Simulation summary

When the initial uptake of Mo(CO)6 after the inhibitor bis(dimethylamino)dimethylsilane (100 Pa; a full layer wherever it stays) on bare Mo(110) versus amorphous Si3N4 with 4.3 NH2 and 4.3 NH per nm² (precursor at 10 Pa) is calculated with transition-state theory on r2SCAN+rVV10 (no better than guessing on published processes) (remark: this method missed its lab check on sticking probabilities; first steps on ideal surfaces, not a film's selectivity; one patch of a glass that a learned potential made; the slab has a lower form; this approach missed its lab check on selectivity; uptake on Mo(110) is rough), the log10(R_Mo(110)/R_Si3N4) for uptake at 150 °C is 2.3, the log10(R_Mo(110)/R_Si3N4) for uptake at 250 °C is 1.6 and the log10(R_Mo(110)/R_Si3N4) for uptake at 350 °C is 1.1.